Calculated properties

r²SCAN+rVV10//rev-vdW-DF2 run on adsorbed HCl on Si-terminated NbSi₂(10-12) (remark: the same calculation in rev-vdW-DF2 missed its lab check on binding energies) finished: Gibbs free energy change on adsorption (harmonic) at 200 °C and 10 Pa = 0.73 eV, Gibbs free energy change on adsorption (harmonic) at 300 °C and 10 Pa = 0.92 eV, Gibbs free energy change on adsorption (harmonic) at 400 °C and 10 Pa = 1.11 eV
r²SCAN-D4//ωB97X-D3(BJ) run on dissociative ionization of gaseous ScCl₃(NH₃) to ScCl₃⁺ + NH₃ + 2e⁻ by electron impact (remark: not checked against measurements) finished: minimum energy thermochemically required for the reaction at 0 K = 12.20 eV
r²SCAN-D4/SMD//B3LYP-D4 with no outer waters run on [Ni(H₂O)₆]²⁺ + C₃H₁₀N₂ = [Ni(C₃H₁₀N₂)(H₂O)₄]²⁺ + 2 H₂O (aqueous), ligand, in any protonation state: 1,3-diaminopropane (remark: the same calculation in ωB97M-V/SMD missed its lab check; the method's mean absolute error on like measurements is 8.8 log units) finished: common logarithm of the equilibrium binding constant at 25 °C = 14.1
PBEsol on r²SCAN+rVV10 geometries run on Si in place of Al paired with C in place of N at the 180° domain wall on (10-10) in wurtzite AlN, the zigzag inversion boundary IDB*, charge 0, defect at (0.333, 0.667, 0) and (-0.333, 0.333, 0) of the non-polar parent's cell, one defect per 93 Å² of wall, wall moving held flat (remark: not checked against measurements) finished: largest overall uphill energy for the domain wall to get past the defect, easier of the two directions = 3.176 eV, overall energy barrier for the domain wall to pass the defect, harder direction = 3.231 eV, intrinsic domain-wall motion barrier (no defect) for the same wall area = 2.868 eV
transition-state theory on optB88-vdW//r²SCAN+rVV10 run on bare Cu(111), MoCl5 adsorbed on a full inhibitor layer of pyridine (bound by pyridine → C5H4N* + ½ H2; 4.7 per nm²), 1.48 nm² cell, gas at 10 Pa (remark: not checked against measurements; each molecule is taken to wait as the bound ion; the adsorbed precursor is ionized, so this holds only at about one per cell; with estimated vibrations) finished: log10 of the equilibrium fractional coverage by the intact molecule at 400 °C, ignoring reactions = 0.0
HSE06+rVV10 on r²SCAN+rVV10 geometries run on Ni single atom on free-standing 1H-phase MoS₂ monolayer with one Nb dopant occupying one Mo site (remark: the same calculation in r2SCAN+rVV10 missed its lab check) finished: adsorption energy at the most stable site, relative to the isolated atom (positive = bound) = 3.59 eV, ΔE_min (ref. adatom on pristine sheet) = -1.28 eV
ωB97M-V//ωB97X-D3(BJ) run on dissociative ionization of gas-phase ZnCl₂(AsH₃) by electron impact to give ZnCl(AsH₃)⁺ + Cl + 2e⁻ (remark: not checked against measurements) finished: minimum energy thermochemically required for the reaction at 0 K = 10.76 eV
r²SCAN-D4//ωB97X-D3(BJ) run on gas-phase dissociative ionization e⁻ + InMe2(hfac) → InMe2⁺ + hfac + 2 e⁻, hfac: hexafluoroacetylacetonato (remark: not checked against measurements) finished: minimum energy thermochemically required for the reaction at 0 K = 10.27 eV
LAK on r²SCAN geometries run on amorphous InZnO_x (In/Zn = 1/2), In atom (neighbours O at 2.05, 2.07, 2.08 and 2.30 Å; nearest metal Zn at 2.86 Å; 2.09 Å from the defect) at an O vacancy (charge +1; the missing O was bonded to 2 In and 1 Zn; nearest metals Zn at 1.7 Å, In at 2.1 Å, In at 2.1 Å, Zn at 2.9 Å and Zn at 3.2 Å) (remark: not checked against measurements; a learned potential made the glass; the isotropic part lacks core polarization; this form is never the stable one in HSE06) finished: ¹¹⁵In isotropic hyperfine coupling constant = 613 MHz, weakest principal hyperfine coupling to the indium-115 nucleus = 563 MHz, principal value of A(¹¹⁵In) with the second-largest magnitude = 564 MHz, principal hyperfine parameter Aii of ¹¹⁵In (largest in magnitude) = 711 MHz
r²SCAN+rVV10 run on HBr on clean β-Mo₂N(001), adsorbed as the whole molecule, 0.69 per square nanometre (remark: this method missed its lab check; the surface is metastable, as it has a lower form; at best metastable, as a reacted form is lower in r2SCAN+rVV10) finished: adsorbate binding energy Eb (more negative = stronger binding) = -0.57 eV
r²SCAN run on B-diniobium pentoxide (space group C2/c), Al in an interstitial position (remark: a lower state may be missing) finished: unpaired-electron count n_unp at a net charge of +3 = 0.0, unpaired-electron count n_unp at a net charge of +2 = 1
binary-encounter-Bethe (BEB) theory on Hartree-Fock orbitals with an ωB97M-V threshold run on gaseous TiClBr3, name: tribromochlorotitanium (remark: not checked against measurements; Hartree-Fock's electronic state may differ from DFT's) finished: 100 eV total electron ionisation (EI) cross-section = 16.0 Å², 200 eV total electron ionisation (EI) cross-section = 12.3 Å², 500 eV total electron ionisation (EI) cross-section = 7.04 Å², 1000 eV total electron ionisation (EI) cross-section = 4.22 Å²
rev-vdW-DF2 run on dissociation of adsorbed SiHF₃ into SiHF₂* and F* on Si-terminated CoSi₂(111) (remark: not checked against measurements) finished: ΔE of reaction with adsorbates at infinite separation = -0.29 eV
r²SCAN run on m-hafnium(IV) oxide, C in an interstitial position, μ_tot(q = -1) = 1 μB, μ_tot(q = -2) = 0 μB, q = -1 in a metastable atomic configuration (remark: one charge is never the lowest (negative U); such values missed their lab check) finished: Franck–Condon energy EFC in final charge state -1, from the ground-state geometry of initial charge state -2 = 1.05 eV, mean number of phonons emitted (Huang–Rhys factor) on relaxing in charge state -1 from the charge -2 geometry = 32, 1D effective phonon energy ħΩ, charge -1, -1/-2 CCD = 27 meV, Franck–Condon energy EFC in final charge state -2, from the ground-state geometry of initial charge state -1 = 1.09 eV, mean number of phonons emitted (Huang–Rhys factor) on relaxing in charge state -2 from the charge -1 geometry = 29, 1D effective phonon energy ħΩ, charge -2, -1/-2 CCD = 32 meV
PBE0-D3(BJ)//ωB97X-D3(BJ) run on gas-phase dissociative ionization e⁻ + GeF4(NMe3) → GeF4 + NMe3⁺ + 2 e⁻ (remark: not checked against measurements) finished: minimum energy thermochemically required for the reaction at 0 K = 8.49 eV
r²SCAN run on near-interface O vacancy in a-Al₂O₃/β-Ga₂O₃(-201), 3.1 Å into the amorphous Al2O3 from interface 1, total charge +1, reaction: H in the O vacancy → the vacancy + H on a nearby anion (remark: one path at one site in one model; the reactants have a lower arrangement; only H's modes are counted, with one too many at the saddle; not checked against measurements) finished: zero-point energy of the transition state minus that of the reactant state, with hydrogen = 0.063 eV, ΔE_ZPE‡ (forward, D) = 0.044 eV, ZPE correction to the reverse activation energy (H) = -0.069 eV, zero-point contribution to the barrier of the back reaction with deuterium = -0.049 eV, ZPE correction to the reaction energy (H) = 0.132 eV, ZPE correction to the reaction energy (D) = 0.093 eV
rev-vdW-DF2 run on *CF₃C(O)O → *CF₂C(O)O + *F over Ru(0001) (remark: not checked against measurements) finished: ΔE of reaction with adsorbates at infinite separation = -0.35 eV
rev-vdW-DF2 run on WBr₂ on tetragonal WSi₂(112) with Si termination finished: Bader charge on the adsorbate (net) = -0.53 e, work function change upon adsorption at one adsorbate per 1.24 nm² = 0.39 eV, highest adsorbate normal-mode frequency (harmonic approximation) = 230 cm-1
r²SCAN run on amorphous indium gallium zinc oxide with an atomic ratio of In:Ga:Zn = 1:1:2, O atom (bonded to 2 In and 2 Zn at 1.93 to 2.22 Å), pristine structure from quench run 2 (remark: such values missed their lab check; a learned potential made the glass) finished: ¹⁷O quadrupolar coupling constant C_Q = -1.50 MHz, electric-field-gradient (EFG) asymmetry η = 0.42
ωB97M-V/SMD//B3LYP-D4 with no outer waters run on the aqueous equilibrium [Al(H2O)6]³⁺ + C6H5O⁻ ⇌ [Al(C6H5O)(H2O)5]²⁺ + H2O, ligand, in any protonation state: phenolate (remark: this method missed its lab check; the method's mean absolute error on like measurements is 8.1 log units) finished: common logarithm of the equilibrium binding constant at 25 °C = 16.7, standard-state reaction Gibbs free energy (25 °C) = -95.5 kJ/mol
PBE0-D3(BJ)/SMD//B3LYP-D4 run on aqueous cleavage of the Si-Si bond of SiH(OSiH3)(SiH3)-SiH3 (a cluster model of silicon's native oxide) by water, microsolvated by 3 additional waters, in pure water, associative channel (remark: this method missed its lab check) finished: Gibbs free energy of association of the separated reactants into the reactant complex at 25 °C = 22.7 kJ/mol, Gibbs energy of activation Δ‡G for TS1 measured from the isolated reactants (formation of the Si-O bond, 25 °C) = 87.6 kJ/mol, Gibbs free energy of the first intermediate (adduct) relative to the separated reactants at 25 °C = 82.2 kJ/mol, Gibbs free energy change from the separated reactants to the second intermediate, an adduct, at 25 °C = 86.4 kJ/mol, Gibbs energy of the third transition state relative to the separated reactants (Si-Si breaks and 2 H transfers, 25 °C) = 105.7 kJ/mol, ΔG of the product complex vs. separated reactants (25 °C) = -60.4 kJ/mol
GGA-PBEsol run on otherwise H-covered Ge(001)-2×1, band of the symmetric Ge-H stretch of GeH3 bonded to Ge (one mode per cell) at the reacting site before the step GeH3* → GeH* + H2(g) (at the two atoms of one dimer (Ge-GeH3 and Ge-H)), 2.6 nm² cell (remark: not checked against measurements) finished: infrared intensity I⊥ (per cell, field perpendicular to the surface plane) = 30 km/mol
HSE06 ΔSCF on r²SCAN geometries run on amorphous GaZnO_x (Ga/Zn = 1/2), O atom (neighbours Ga at 1.86 Å (which has 4 O), Zn at 1.91 Å (4 O), Zn at 1.93 Å (4 O); 2.41 Å from the defect) at interstitial H (charge -1; as H on metal; nearest metals Zn at 1.6 Å, Zn at 1.6 Å, Zn at 2.6 Å, Zn at 2.8 Å and Zn at 3.5 Å) (remark: not checked against measurements; a learned potential made the glass; usually not the lowest form at this charge; includes a lasting rearrangement of the glass; without the cell's charged background, about 0.2 eV higher per unit of positive charge) finished: O 1s chemical shift in binding energy, referenced to the average of all O sites in the defect-free film = -0.15 eV
r²SCAN run on amorphous InGaZnO4, O atom (bonded to 2 In and 1 Zn at 2.04 to 2.10 Å), defect-free, quenched sample 5 (remark: such values missed their lab check; a learned potential made the glass) finished: ¹⁷O quadrupolar coupling constant C_Q = 3.83 MHz, electric-field-gradient (EFG) asymmetry η = 0.42
PBEsol ΔSCF on r²SCAN+rVV10 geometries run on clean (100)-oriented TiN surface, Cl atom (bonded to Si, and to Ti of the surface; Cl-Si 2.12 Å, Cl-surface Ti 2.77 Å) of intact adsorbed Si(nPr)Cl3, adsorbate coverage of 0.86 per nm² (remark: its lab check passed, but had no case like this; at best metastable, as a reacted form is lower; a bond of the surface opens) finished: BE(Cl 2p3/2) relative to the Fermi edge with single-line experimental calibration = 200.36 eV
LAK run on ZrBi (space group Cmcm), r2SCAN structure, axes a < b < c finished: areal ballistic conductance for transport normal to the (111) plane = 0.245 ×10¹⁵ S/m²
PBEsol (partly with r²SCAN force constants) + T-matrix and Boltzmann transport run on wurtzite AlN (space group P63mc), interstitial Zn, charge +2, no free-carrier scattering, 1e20 defects/cm³, averaged over directions (remark: the same calculation in r2SCAN missed its lab check on dopants that give free carriers; the defect's scattering is probably a little low) finished: lattice thermal conductivity κL at 300 K for a boundary mean free path of 20 nm = 25.0 W/(m·K), lattice thermal conductivity κL at 300 K for a boundary mean free path of 100 nm = 47.3 W/(m·K), lattice thermal conductivity κL at 300 K for a boundary mean free path of 1000 nm = 71.1 W/(m·K)
HSE run on HfO2/nitrided SiO2 on Si(001), Si atom (bonded to 4 O at 1.58 to 1.65 Å; 2.9 Å into the amorphous SiO2 from the SiO2/HfO2 interface nearest the channel's lower face) in a stack (remark: one small model of the interface) finished: silicon partial atomic charge (IAO scheme, ground state) = 1.79 e
r²SCAN ΔSCF run on MIM structure with a monoclinic ZrO₂(010) dielectric, TiN(001) electrodes and 5.5 × 10¹⁴ cm⁻² of excess O, Zr atom (bonded to 8 O at 2.10 to 2.53 Å; 3.2 Å from the defect's centre; 3.0 Å into the monoclinic ZrO2(010) from the electrode's outer plane) at H on O's site (2.0 Å into the monoclinic ZrO2(010) from the electrode's outer plane) in a stack (remark: atoms' shifts narrowly missed their lab check; one small model of the interface; includes a wider rearrangement of the stack; atoms move off their sites; without the defect, a final state screened by an electron from the metal, up to 1 eV under the poorly screened one; a final state screened by an electron from the metal, up to 1 eV under the poorly screened one) finished: Zr 3d chemical shift relative to the same atom in the absence of the defect = 0.17 eV
optB88-vdW//rev-vdW-DF2 run on scission of surface-bound Al(C₂H₅)F into surface-bound AlF and C₂H₅ on the Al/Co termination of CoAl(110) (remark: the same calculation in rev-vdW-DF2 missed its lab check) finished: forward activation barrier from the adsorbed reactant = 0.35 eV
GGA-PBEsol run on Hf₀.₅Zr₀.₅O₂ with the monoclinic P21/c structure and 6.25% cationic substitution by Si, stress-free, Hf₁₅Zr₁₅Si₂O₆₄ SQS supercell, one configuration (remark: not checked against measurements) finished: total energy relative to the ferroelectric orthorhombic phase (Pca21) = -50.5 meV per formula unit
B2GP-PLYP-D3(BJ)//ωB97X-D3(BJ) run on gas-phase dissociation Ru(dmbd)(CO) → Ru(dmbd) + CO, dmbd: 2,3-dimethylbutadiene (remark: not checked against measurements) finished: bond dissociation energy at 0 K = 2.45 eV